Computed values

compound & symmetry & method & result \\
\hline
hexagonal MnAuGa intermetallic & P$\bar{6}$m2 & DFT-r2SCAN & first-neighbor distance r(Au–Ga) 2.52 Å; first-neighbor distance r(Mn–Au) 2.93 Å \\
cubic U$_{6}$Fe$_{16}$Si$_{7}$ (uranium iron silicide) & Fm$\bar{3}$m & DFT-r2SCAN & first-neighbor distance r(Fe–Si) 2.43 Å; first-neighbor distance r(U–Fe) 2.82 Å \\
orthorhombic RbYHgTe$_{3}$ (rubidium yttrium mercury telluride) & Cmcm & r²SCAN+rVV10 & first-neighbor distance r(Hg–Te) 2.79 Å; first-neighbor distance r(Y–Te) 3.11 Å; first-neighbor distance r(Rb–Te) 3.67 Å \\
tetragonal MgHfPt$_{2}$Bi$_{2}$ intermetallic & I$\bar{4}$2d & DFT-r2SCAN & first-neighbor distance r(Hf–Pt) 2.74 Å; first-neighbor distance r(Pt–Bi) 2.79 Å; first-neighbor distance r(Mg–Pt) 2.88 Å \\
tetragonal W$_{2}$MnFe$_{5}$B$_{2}$ (tungsten manganese iron boride) & P4/mbm & DFT-r2SCAN & first-neighbor distance r(Fe–B) 2.07 Å; first-neighbor distance r(W–B) 2.40 Å; first-neighbor distance r(Mn–Fe) 2.43 Å \\
monoclinic Tl$_{3}$GaCr$_{2}$Te$_{6}$ (thallium gallium chromium telluride) & C2/m & r²SCAN+rVV10 & first-neighbor distance r(Cr–Te) 2.77 Å; first-neighbor distance r(Ga–Te) 2.83 Å; first-neighbor distance r(Tl–Te) 3.35 Å \\
ScHf2Zr & Imm2 & DFT-r2SCAN & first-neighbor distance r(Sc–Hf) 3.14 Å; first-neighbor distance r(Hf–Zr) 3.15 Å \\
orthorhombic ScPS & Pnma & DFT-r2SCAN & shortest P–P distance 2.27 Å; first-neighbor distance r(Sc–S) 2.63 Å \\
tetragonal TiCrAl$_{6}$ intermetallic & P4/mmm & DFT-r2SCAN & shortest Al–Al distance 2.70 Å; first-neighbor distance r(Cr–Al) 2.70 Å; first-neighbor distance r(Ti–Al) 2.70 Å \\
LaPt4Ge12 & Im-3 & DFT-r2SCAN & first-neighbor distance r(Pt–Ge) 2.50 Å; first-neighbor distance r(La–Ge) 3.34 Å \\
orthorhombic Pd$_{3}$In$_{2}$Ga$_{2}$ intermetallic & Immm & DFT-r2SCAN & first-neighbor distance r(Pd–Ga) 2.58 Å; first-neighbor distance r(Pd–In) 2.75 Å \\
rhombohedral Y$_{3}$ScS$_{6}$ (yttrium scandium sulfide) & R$\bar{3}$ & DFT-r2SCAN & first-neighbor distance r(Sc–S) 2.55 Å; first-neighbor distance r(Y–S) 2.70 Å \\
monoclinic dipotassium hexachlororuthenate & C2/m & r²SCAN+rVV10 & first-neighbor distance r(Ru–Cl) 2.30 Å; first-neighbor distance r(K–Cl) 3.25 Å \\
LaNi2Cu & R-3m & DFT-r2SCAN & first-neighbor distance r(Ni–Cu) 2.42 Å; first-neighbor distance r(La–Ni) 2.66 Å \\
orthorhombic Ba$_{3}$Sr$_{4}$Ca intermetallic & Immm & DFT-r2SCAN & shortest Sr–Sr distance 4.02 Å; first-neighbor distance r(Sr–Ca) 4.04 Å; shortest Ba–Ba distance 4.12 Å \\
YAlSe3 & Pm & r²SCAN+rVV10 & first-neighbor distance r(Al–Se) 2.31 Å; first-neighbor distance r(Y–Se) 2.79 Å \\